Computed values

| crystal | case | functional | remark | anharmonic wavenumber (Morse estimate) [cm-1] |
|---|---|---|---|---|
| SiO2(101) (α-cristobalite, 4.9 single silanols/nm²) | band of the O-H stretch of weakly hydrogen-bonded OH bonded to Si (one mode per cell) at the reacting site after the step O-H* + Si(nPr)(OMe)3 → O-Si(OMe)3* + C3H8, cell area 1.6 nm² | r²SCAN+rVV10 | such values missed their lab check in r2SCAN+rVV10; the product may have lower forms; rough for a hydrogen-bonded group | 3530 |